Calculated properties

crystal	symmetry	functional	result
BiBrCl₄	C2/c, no. 15	r2SCAN+rVV10	mean Bader atomic volume of bismuth 20.1 Å^3; mean Bader atomic volume of bromine 32.7 Å^3; mean Bader atomic volume of chlorine 30.4 Å^3
Ca2WN3	P-1	DFT-r2SCAN	elastic constant C45 -1.4 GPa; elastic constant C46 -5.8 GPa; elastic constant C56 -3.8 GPa
ClO₄ReSn	Pmn2₁, no. 31	r2SCAN+rVV10	Sn 5s orbital occupancy per atom 1.8; Sn 5s-band center vs. VBM (occupied states) -3.39 eV; Sn 5p orbital occupancy per atom 1.0; Sn 5p-band center vs. VBM (occupied states) -3.09 eV; Re 5d orbital occupancy per atom 3.9; Re 5d-band center vs. VBM (occupied states) -5.59 eV
AcO₆TeTl	P3̄1c, no. 163	DFT-r2SCAN	E_form -1.85 eV atom⁻¹